DFT results

## hexagonal GaN, (11-20) biaxial strain, ε = +1%
r2SCAN results
long-wavelength refractive index (mean over directions): 2.345
observed: unstrained GaN (hexagonal, P63mc): refractive index = 2.4

## LaZrSbO6 (space group P312)
PBEsol results
long-wavelength refractive index (mean over directions): 2.066
birefringence (extraordinary less ordinary index): -0.158

## CdGe2MgP4 (space group I-4, No. 82)
PBEsol results
long-wavelength refractive index (mean over directions): 3.335

## RbInO2 (space group R3m)
PBEsol results
long-wavelength refractive index (mean over directions): 2.027
birefringence (extraordinary less ordinary index): -0.108

## AsAuO2 (space group P21/m, No. 11), (001) biaxial strain, ε = +0.8%
r2SCAN results
long-wavelength refractive index (mean over directions): 2.495

## LaS2Tl (space group R3m, No. 160)
PBEsol results
long-wavelength refractive index (mean over directions): 2.737
birefringence (extraordinary less ordinary index): 0.141

## Mg2PbS3 (space group P-3m1, No. 164)
PBEsol results
long-wavelength refractive index (mean over directions): 2.812

## CdKO2Rb (space group I4mm, No. 107)
PBEsol results
long-wavelength refractive index (mean over directions): 1.809

## O8TaTi2Y (space group I-4m2, No. 119)
PBEsol results
long-wavelength refractive index (mean over directions): 2.284
birefringence (extraordinary less ordinary index): 0.220

## AsO8VY2 (space group I-4m2, No. 119)
PBEsol results
long-wavelength refractive index (mean over directions): 1.988
birefringence (extraordinary less ordinary index): 0.179

## Al5PSb4 (space group I-4)
PBEsol results
long-wavelength refractive index (mean over directions): 3.377

## AlBi2O6Sc (space group R-3, No. 148)
PBEsol results
long-wavelength refractive index (mean over directions): 2.547
birefringence (extraordinary less ordinary index): -0.174

## AlGa6LaN8 (space group P-42m, No. 111)
PBEsol results
long-wavelength refractive index (mean over directions): 2.580

## Ba2O3Sr (space group P-3m1, No. 164)
PBEsol results
long-wavelength refractive index (mean over directions): 2.045
birefringence (extraordinary less ordinary index): -0.001

## Mg4S5Se3Zn4 (space group P3m1, No. 156)
PBEsol results
long-wavelength refractive index (mean over directions): 2.326

## Mg2AgAlTe4 (space group I-42m)
PBEsol results
long-wavelength refractive index (mean over directions): 2.649

## cubic perovskite Cl3CsMg
PBEsol results
long-wavelength refractive index (mean over directions): 1.760
birefringence (extraordinary less ordinary index): 0.000

## Al2CS (space group I-42d)
PBEsol results
long-wavelength refractive index (mean over directions): 2.587

## Ac4N2Se3 (space group C2/m, No. 12)
r2SCAN results
long-wavelength refractive index (mean over directions): 2.439

## β-I2Pt
PBEsol results
remark: doubtful
long-wavelength refractive index (mean over directions): 3.434

## Zn2SnSiN4 (space group I-4)
PBEsol results
long-wavelength refractive index (mean over directions): 2.513

## Li2LaAlO4 (space group I-42m)
PBEsol results
long-wavelength refractive index (mean over directions): 1.960
birefringence (extraordinary less ordinary index): 0.042

## LiZn2GaO4 (space group I-42m)
PBEsol results
long-wavelength refractive index (mean over directions): 2.000

## InRbS2 (space group I-4m2, No. 119)
PBEsol results
long-wavelength refractive index (mean over directions): 2.231